First-principles data

Crystal  Symmetry  Functional  Result
EuN₄Si₂Sr  #82  DFT-r2SCAN  nearest-neighbour bond length d(Si–N) 1.75 angstrom; nearest-neighbour bond length d(Eu–N) 2.59 angstrom; nearest-neighbour bond length d(Sr–N) 2.60 angstrom
LaRuGe  I4/mmm  DFT-r2SCAN  N_5d(EF) of La in states/(eV·La atom) 0.25; N_4f(EF) of La in states/(eV·La atom) 0.025; N_4d(EF) of Ru in states/(eV·Ru atom) 0.19; N_4s(EF) of Ge in states/(eV·Ge atom) 0.021; N_4p(EF) of Ge in states/(eV·Ge atom) 0.27
Li₂MgNpSe₄  #10  DFT-r2SCAN  conduction-band effective mass along b 4.0 m₀; me* (14° from [10−1]) 36 m₀
Pd4Au  Immm  DFT-r2SCAN  average volume per atom 15 A^3/atom
CoO₆ReSr₂  #148  r2SCAN+U  electric field gradient (EFG) Vzz at strontium nuclei 1.43 ×10²¹ V/m²; EFG asymmetry parameter η at the Sr site 0.03; Sr quadrupolar coupling constant CQ (absolute value) 10.6 MHz; highest nuclear quadrupole resonance frequency of strontium 1.76 MHz; electric field gradient (EFG) Vzz at cobalt nuclei 9.89 ×10²¹ V/m²; EFG asymmetry parameter η at the Co site 0.00
CSi₂SrW₂  #123  DFT-r2SCAN  R(450 nm) 47 %; R(550 nm) 52 %; R(633 nm) 51 %; R(650 nm) 52 %
IrMnSnTi  #216  DFT-r2SCAN  volumetric mass density 10.8 g/cm3
RbAc2PaS6  R3  DFT-HSE06  calculated bandgap energy 3.3 eV
MgSe₄Zr₂  #10  DFT-r2SCAN  nearest-neighbour bond length d(Mg–Se) 2.70 angstrom; nearest-neighbour bond length d(Zr–Se) 2.71 angstrom
AlCoIrTa  #216  DFT-r2SCAN  magnetic polarization J 0.41 T
RbCa(NH2)3  C2/c  r2SCAN + SOC  VB spin splitting 0.00 meV; k-linear spin-splitting coefficient of the valence band 0.00 eV Å; conduction-electron spin splitting 0.00 meV; spin-splitting coefficient αCB 0.00 eV Å
Ba₆Pt₂Zn  #162  DFT-r2SCAN  enthalpy of formation -0.5 eV per atom
HgO₉Ra₃Ta₂  #164  DFT-HSE06  calculated bandgap energy 4.7 eV
BIrLa  #64  DFT-r2SCAN  (ρλ)_max (worst transport axis) 28.0 ×10⁻¹⁶ Ω m²
AlAuPt₆  #123  DFT-r2SCAN  nearest-neighbour bond length d(Pt–Al) 2.72 angstrom; dNN(Pt–Pt) 2.72 angstrom; nearest-neighbour bond length d(Pt–Au) 2.78 angstrom
B₆CaMo₂  #71  DFT-r2SCAN  dNN(B–B) 1.75 angstrom; nearest-neighbour bond length d(Mo–B) 2.23 angstrom; nearest-neighbour bond length d(Ca–B) 2.88 angstrom